Calculated properties

compound	method	remark	result
cubic ZrO$_2$(110) on a cubic BaSnO$_3$(110) substrate	r²SCAN+rVV10 with HSE06 band edges	-	hole barrier from ZrO$_2$ into BaSnO$_3$ 0.449 eV; electron barrier from BaSnO$_3$ into ZrO$_2$ 2.86 eV
cubic Ca$_4$Al$_6$O$_{13}$(100) on a tetragonal CaHI(001) substrate	r²SCAN+rVV10 with HSE06 band edges	-	hole barrier from Ca$_4$Al$_6$O$_{13}$ into CaHI -0.967 eV; electron barrier from CaHI into Ca$_4$Al$_6$O$_{13}$ 0.716 eV
cubic SrTiO$_3$(100) on a rhombohedral Ba$_2$NF(10$\bar{1}$4) substrate	r²SCAN+rVV10 with HSE06 band edges	-	hole barrier from SrTiO$_3$ into Ba$_2$NF -1.89 eV; electron barrier from Ba$_2$NF into SrTiO$_3$ -0.389 eV
cubic Ag$_2$O(110) on a cubic Ge(110) substrate	r²SCAN+rVV10 with HSE06 band edges	-	hole barrier from Ag$_2$O into Ge -1.04 eV; electron barrier from Ge into Ag$_2$O -0.684 eV
cubic GaAs(110) on a trigonal Mg$_3$Sb$_2$(0001) substrate	r²SCAN+rVV10 with HSE06 band edges	-	hole barrier from GaAs into Mg$_3$Sb$_2$ -0.350 eV; electron barrier from Mg$_3$Sb$_2$ into GaAs 0.438 eV
cubic CaTe(100) on a rhombohedral Sb$_2$Te$_3$(0001) substrate	r²SCAN+rVV10 with HSE06 band edges	-	hole barrier from CaTe into Sb$_2$Te$_3$ 0.157 eV; electron barrier from Sb$_2$Te$_3$ into CaTe 1.97 eV
cubic Gd$_2$O$_3$(110) on a tetragonal ZnSiAs$_2$(110) substrate	r²SCAN+rVV10 with HSE06 band edges	4f levels left out	hole barrier from Gd$_2$O$_3$ into ZnSiAs$_2$ -3.31 eV; electron barrier from ZnSiAs$_2$ into Gd$_2$O$_3$ 0.386 eV
tetragonal Zr$_3$GeO$_8$(001) on a hexagonal GaN(10$\bar{1}$0) substrate	r²SCAN+rVV10 with HSE06 band edges	-	hole barrier from Zr$_3$GeO$_8$ into GaN -1.98 eV; electron barrier from GaN into Zr$_3$GeO$_8$ 0.537 eV
Fm-3m PbSe(110) on P21/m TiS3(001)	r²SCAN+rVV10 with HSE06 band edges	-	hole barrier from PbSe into TiS$_3$ 0.718 eV; electron barrier from TiS$_3$ into PbSe -0.0576 eV
trigonal CaSb$_2$O$_6$(10$\bar{1}$2) on a tetragonal ZrO$_2$(100) substrate, coincidence cell 2	r²SCAN+rVV10 with HSE06 band edges	-	hole barrier from CaSb$_2$O$_6$ into ZrO$_2$ -0.826 eV; electron barrier from ZrO$_2$ into CaSb$_2$O$_6$ -1.71 eV
cubic PbS(111) on a rhombohedral GeSb$_2$Te$_4$(0001) substrate	r²SCAN+rVV10 with HSE06 band edges	-	hole barrier from PbS into GeSb$_2$Te$_4$ 0.374 eV; electron barrier from GeSb$_2$Te$_4$ into PbS 0.590 eV
tetragonal MgSiAs$_2$(100) on a cubic Si(110) substrate, coincidence cell 2	r²SCAN+rVV10 with HSE06 band edges	-	hole barrier from MgSiAs$_2$ into Si -0.541 eV; electron barrier from Si into MgSiAs$_2$ 0.100 eV
tetragonal BiOF(001) on a cubic MgS(100) substrate	r²SCAN+rVV10 with HSE06 band edges	-	hole barrier from BiOF into MgS -2.23 eV; electron barrier from MgS into BiOF -1.86 eV
tetragonal BaTe$_3$(001) on a cubic PbTiO$_3$(100) substrate	r²SCAN+rVV10 with HSE06 band edges	-	hole barrier from BaTe$_3$ into PbTiO$_3$ -0.557 eV; electron barrier from PbTiO$_3$ into BaTe$_3$ -1.88 eV
tetragonal PdSe(100) on a cubic AlP(111)A substrate	r²SCAN+rVV10 with HSE06 band edges	-	hole barrier from PdSe into AlP 0.650 eV; electron barrier from AlP into PdSe -0.707 eV
cubic Xe(110) on a tetragonal CuGaS$_2$(110) substrate	r²SCAN+rVV10 with HSE06 band edges	-	hole barrier from Xe into CuGaS$_2$ -2.01 eV; electron barrier from CuGaS$_2$ into Xe 2.77 eV